Computed values

α-cristobalite SiO2(101) with a single-silanol density of 4.9 nm⁻², band of the Si-O stretch of OH bonded to Si (mixed with the motion of the slab's own bonds; 2 modes per cell) at the reacting site before the step O-HfCl3* + iPrOH → O-HfCl2(OiPr)* + HCl (earlier: HfCl4 binds at O-H and loses Cl as HCl), in-plane cell area of 1.6 nm²
functional: rev-vdW-DF2
remark: such values missed their lab check in r2SCAN+rVV10
harmonic wavenumber (intensity-weighted mean): 957 cm-1

In-Ga-Zn oxide (amorphous, 1:1:4 metal atomic ratio), Zn atom (with a share of the trapped electrons; neighbours O at 1.96, 1.99 and 2.04 Å; nearest metal Zn at 2.48 Å; 2.11 Å from the defect) at an O vacancy with one H 3.8 Å away (charge -1; as H on metal; the missing O was bonded to 1 In, 1 Ga and 2 Zn; the metals nearest to the vacant site are Zn at 1.6 Å, In at 1.6 Å, Zn at 2.1 Å, Zn at 2.4 Å and Ga at 2.9 Å)
functional: r2SCAN
remark: such values missed their lab check; a learned potential made the glass; it may ionize in a larger cell; metals trap two of the electrons, and in HSE06 such forms are almost never as stable as charge +1
quadrupole coupling C_Q of ⁶⁷Zn: 27.0 MHz
field-gradient asymmetry η: 0.16

the reaction Sc(CH3NCH2)(N(CH3)2)* → Sc(N(CH3)2)* + CH3NCH2* on Sc/Si-terminated ScSi(010) (axes c < a < b)
functional: RPBE//rev-vdW-DF2
activation barrier from the adsorbed reactant: 2.05 eV

amorphous InGaZnO4 surface model (OH coverage = 6.9 nm⁻²), band of the bend of OH bonded to Ga and In (the 3rd highest in wavenumber of 3 such; 2 modes per cell) at the reacting site before the step O-H* + AlMe3 → O-AlMe2* + CH4, in-plane cell area of 1.2 nm²
functional: PBEsol
remark: not checked against measurements; one small patch, and a learned potential made the glass; rough, from few k-points
infrared intensity (per cell, summed over both in-plane directions): 250 km/mol

the reaction Ir(acac)(CO)2* → Ir(CH3C(O)CC(CH3)O)(CO)2* + H* on Ir(111) precovered with 5.6 NH per nm², 1.61 nm² cell, acac: acetylacetonate
functional: harmonic transition-state theory on r2SCAN+rVV10//rev-vdW-DF2
remark: the same calculation in rev-vdW-DF2 missed its lab check on clean surfaces' barriers; the layer has a lower arrangement that the search missed; the barrier may be far too high, as the path may not begin at the reactant's lowest pose; the layer rearranges into a higher form than its reference, and a lower one may exist; the search may have missed a lower arrangement of the layer; may be too fast, as any rise to the separated fragments isn't counted
log10 of the forward rate constant in s⁻¹ (200 °C): 1.4
log10 of the forward rate constant in s⁻¹ (300 °C): 3.3
log10 of the forward rate constant in s⁻¹ (400 °C): 4.7
log10 of the reaction probability per collision from the gas (300 °C, if the layer doesn't block it): 0.0

ZnF2 bulk phase in P42/mnm, etch reaction ZnF2(s) + PEt3(g) → ZnF2(PEt3)(g)
functional: ωB97M-V//r2SCAN+rVV10
remark: only r2SCAN+rVV10 has a lab check's verdict
overall reaction energy per atom removed: 1.59 eV

TiN(001)/a-SiO2/TiN(001) (+1.7 O/nm²), O atom (bonded to 1 Si at 1.62 Å and 1 La at 2.20 Å with an angle of 149°; bonded to the added La; 3.7 Å into the amorphous SiO2 from the electrode's outer plane) at La on Si's site (2.9 Å into the amorphous SiO2 from the electrode's outer plane) in a stack
functional: LAK ΔSCF on r2SCAN geometries
remark: atoms' shifts narrowly missed their lab check; one small model of the interface; atoms move off their sites; the oxide's binding energies are probably too high
core-level O 1s binding energy (from the Fermi level, calibrated to one measured line): 530.65 eV

alpha-quartz GeO2 in P3121, P–Al complex (P_Ge–Al_Ge), charge +1, spin 1/2, about C1 symmetry, nucleus: O with 1 Al at 1.69 Å and 1 Ge at 1.72 Å, 2.73 Å from the atom with the most spin
functional: HSE06
remark: HSE06, which gave the structure, may spread the hole too far
isotropic ¹⁷O hyperfine coupling a: -2.95 MHz
axial ¹⁷O hyperfine coupling b (A∥ = a + 2b): -9.85 MHz
quadrupole coupling eQVzz/h of ¹⁷O: -5.84 MHz
field-gradient asymmetry η: 0.34
net spin on the atom (in its Voronoi cell): 0.056 electrons
net s spin on the atom (in its PAW sphere): 0.001 electrons

hafnon (HfSiO4), Mn atom occupying a Hf lattice site (Mn_Hf), net spin moment: 3 μB for charge 0, 4 μB for charge -1
functional: r2SCAN
remark: such energies were too low in their lab check
vertical emission energy if radiative (electron capture at charge 0): 3.62 eV
vertical photoionization energy (hole release from charge 0): 2.37 eV

reaction Ta(NH3)Cp(CO)2* → Ta(NH2)Cp(CO)2* + H* on N-terminated ε-TaN(10-11)
functional: RPBE//rev-vdW-DF2
remark: a bond is so stretched that an adsorbate may be little more than its pieces; a pose with a barely broken bond is lower
activation barrier from the adsorbed reactant: 0.84 eV

cubic Nb in Im-3m, (110)[1-10] shear loading, all other σij = 0
functional: r2SCAN
remark: past the first instability in r2SCAN
strain energy (at 22.8% shear strain): 141.2 meV/atom
strain energy (at 24.5% shear strain): 158.2 meV/atom

amorphous ternary oxide containing indium and zinc in a mole ratio of 2 to 1, In atom (with a share of the trapped electrons; neighbours O at 2.13, 2.15 and 2.24 Å; nearest metal Zn at 3.20 Å; 1.56 Å from the defect) at an O vacancy (charge 0; the missing O was bonded to 3 In; nearest metals In at 1.6 Å, In at 2.0 Å, In at 2.4 Å, Zn at 3.1 Å and In at 3.5 Å)
functional: r2SCAN ΔSCF
remark: not checked against measurements; a learned potential made the glass
core-level In 3d binding-energy shift (relative to its element's mean in the defect-free film): -0.26 eV

α-Al2O3(0001) (hydroxylated, bridging OH: 15.3 nm⁻²), band of the C-H stretch of CH bonded to two C and Ru (the higher in wavenumber of 2 such; one mode per cell) at the reacting site after the step Ru(chd)(CO)3 → Ru(chd)(CO)2* + CO (chd = 1,3-cyclohexadiene), in-plane cell area of 1.4 nm²
functional: r2SCAN+rVV10
remark: the product may have lower forms
mean length of the stretching bonds: 1.086 Å
Cartesian force constant between the bond's two atoms (along the bond): 32.4 eV/Å²

amorphous In-Ga oxide (In:Ga = 1:2), In atom (neighbours O at 2.05, 2.11, 2.13, 2.25 and 2.26 Å; nearest metal Ga at 3.01 Å; 5.11 Å from the defect) at an O vacancy with one H 3.7 Å away (charge 0; as H on metal; the missing O was bonded to 3 Ga; the metals nearest to the vacant site are Ga at 1.8 Å, Ga at 1.9 Å, In at 2.7 Å, Ga at 2.9 Å and Ga at 3.8 Å)
functional: HSE06 on r2SCAN geometries
remark: not checked against measurements; a learned potential made the glass; this method's Ga and In couplings were 30 to 70% too small in two measured radicals; the isotropic part lacks core polarization; this form is never the stable one in HSE06
isotropic ¹¹⁵In hyperfine coupling: 67.4 MHz
principal ¹¹⁵In hyperfine value (smallest in size): 66.0 MHz
principal ¹¹⁵In hyperfine value (middle in size): 66.2 MHz
principal ¹¹⁵In hyperfine value (largest in size): 69.9 MHz

the aqueous cleavage of the Sn-N bond of SnF3-NHSn(OH)3 (a cluster model of the oxidised surface of a nitride of Sn) by acid hydrolysis with H3O⁺, 3 further explicit waters, etchant at 1 mol/L, hydrolysis
functional: r2SCAN-D4/SMD//B3LYP-D4
remark: this method missed its lab check; includes the metal's uptake of water; the metal may hold too few waters; forms with a further bridge, which can be much lower, were left out
Gibbs energy of the reactant complex relative to the separated reactants (25 °C): -188.0 kJ/mol
Gibbs energy of the transition state relative to the separated reactants (Sn-N breaks and H transfer, 25 °C): -95.7 kJ/mol
Gibbs energy of the product complex relative to the separated reactants (25 °C): -198.1 kJ/mol

solution-phase equilibrium [Hf(C2O4)(H2O)6]²⁺ ⇌ [Hf(C2O4)(OH)(H2O)4]⁺ + H⁺ + H2O (solvent: water), ligand, in any protonation state: oxalate
functional: ωB97M-V/SMD//B3LYP-D4 with 12 explicit outer waters
remark: this method missed its lab check; the method's mean absolute error on like measurements is 1.6 log units
pKa at 25 °C: -0.3
standard Gibbs energy of reaction at 25 °C: -1.4 kJ/mol